Calculated properties

When a C atom (bonded to 3 H and C; one of 3 alike) of intact adsorbed tBuOH on pristine Ru(0001) (adsorbed at an areal density of 0.99/nm²) is calculated with PBEsol ΔSCF on r²SCAN+rVV10 geometries (remark: its lab check passed, but had no case like this), the core-level C 1s binding energy (from the Fermi level, calibrated to one measured line) is 284.48 eV.
We ran r²SCAN ΔSCF on r²SCAN+rVV10 geometries on a C atom (in a molecule with no bond to the surface; bonded to 2 O and C) of intact adsorbed acetic acid on (0001) surface of α-quartz (SiO2) with 9.7 geminal silanol groups per nm² (adsorbed at an areal density of 0.70/nm²) (remark: its lab check passed, but had no case like this; less sure, as electrons probably drifted into a level that the hole pulls down) and found that its core-level C 1s binding energy (from the vacuum level of the adsorbate-free surface, calibrated to one measured line) is 295.60 eV.
When a C atom (in C8H18N2W; bonded to N and 3 C; one of 2 alike) of the adsorbed product of the step O-H* + O-W(NtBu)2(NMe2)* → (O)2W(NtBu)2* + HNMe2 (earlier: W(NtBu)2(NMe2)2 binds at O-H and loses NMe2 as HNMe2) on amorphous InGaZnO4 with a surface OH density of 6.9 nm⁻² (adsorbed at an areal density of 0.86/nm²) is calculated with HSE06 ΔSCF on r²SCAN+rVV10 geometries (remark: its lab check passed, but had no case like this; one small patch, and a learned potential made the glass; the surface is metastable, as it has a lower form; the product may have lower forms), the core-level C 1s binding energy (from the vacuum level of the adsorbate-free surface, calibrated to one measured line) is 290.96 eV.
We ran PBEsol ΔSCF on r²SCAN+rVV10 geometries on a C atom (bonded to 2 H and 2 C; one of 2 alike) of intact adsorbed trimethyl(pyrrolidino)silane on hydroxylated (001) surface of anatase TiO2 with 4.7 terminal OH groups per nm² (adsorbed at an areal density of 0.78/nm²) (remark: its lab check passed, but had no case like this; the real surface's full reconstruction is left out; at best metastable, as a reacted form is lower) and found that its core-level C 1s binding energy (from the vacuum level of the adsorbate-free surface, calibrated to one measured line) is 290.06 eV.
When a C atom (bonded to N and 3 C; C-N 1.48 Å, C-C 1.54 to 1.57 Å) of intact adsorbed W(NtBu)2(NMe2)2 on bare β-Si3N4(0001) (coverage 0.67 per nm²) is calculated with HSE06 ΔSCF on r²SCAN+rVV10 geometries (remark: its lab check passed, but had no case like this; the surface is metastable, as it has a lower form; partly dissociated, with a bond stretched by over 18%), the core-level C 1s binding energy (from the vacuum level of the adsorbate-free surface, calibrated to one measured line) is 292.60 eV.
We ran r²SCAN ΔSCF on r²SCAN+rVV10 geometries on a C atom (in C6H16NSi; bonded to 3 H and C; one of 4 alike) of the adsorbed product of the step SiH3* → SiH2* + H* (earlier: SiH3(NiPr2) dissociates at its bond to NiPr2) on pristine α-Al2O3(0001) (adsorbed at an areal density of 0.73/nm²) (remark: its lab check passed, but had no case like this; the product may have lower forms) and found that its core-level C 1s binding energy (from the vacuum level of the adsorbate-free surface, calibrated to one measured line) is 289.10 eV.
We ran PBEsol ΔSCF on r²SCAN+rVV10 geometries on a C atom (bonded to 3 H and C; C-C 1.49 Å) of intact adsorbed acetylacetone (enol) on bare (010) face of beta-Ga2O3 (adsorbed at an areal density of 0.73/nm²) (remark: its lab check passed, but had no case like this; the surface is metastable, as it has a lower form; at best metastable, as a reacted form is lower; a bond of the surface opens) and found that its core-level C 1s binding energy (from the vacuum level of the adsorbate-free surface, calibrated to one measured line) is 290.76 eV.
When a C atom (bonded to 2 H, N and C; one of 4 alike) of intact adsorbed Hf(NEtMe)4 on pristine Al(111) (adsorbed at an areal density of 0.69/nm²) is calculated with r²SCAN ΔSCF on r²SCAN+rVV10 geometries (remark: its lab check passed, but had no case like this), the core-level C 1s binding energy (from the Fermi level, calibrated to one measured line) is 286.05 eV.